DFT results

Formula, Case, Functional, Remark, Result
wurtzite zinc oxide, "nitrogen–sodium complex (N_O–Na_Zn), charge -1, spin 1/2, about C3v symmetry, nucleus: O with 4 Zn at 1.96 to 2.01 Å, 3.01 Å from the atom with the most spin, mean of 3 alike", HSE06, -, ¹⁷O Fermi contact term -12.5 MHz; electron–nuclear dipolar coupling constant T for ¹⁷O (A∥ = A_iso + 2T) -4.26 MHz; oxygen-17 quadrupole coupling constant (QCC) 0.48 MHz; asymmetry parameter η 0.10; ∫(ρ↑ − ρ↓) dV over the atom's Voronoi cell 0.023 electrons; s contribution to the site's PAW-sphere spin magnetisation 0.002 electrons
yttrium aluminum garnet (YAG), rhodium replacing yttrium, HSE06, less sure for a partly filled d or f shell; the host's gap may be too narrow, double donor level (+2/+1) above Ev 0.53 eV; double donor level (+2/+1) below Ec 5.75 eV; donor level (+1/0) above Ev 1.80 eV; donor level (+1/0) below Ec 4.48 eV; acceptor level (0/-1) above Ev 2.84 eV; acceptor level (0/-1) below Ec 3.44 eV